Calculated properties

Ti2VW3N6 (titanium vanadium tungsten nitride) (No. 44) by PBEsol (remark: doubtful: it includes the strain energy of another functional's geometry) -> mixing energy relative to VWN2 and TiWN2 in the Imm2 structure -5.804 meV/atom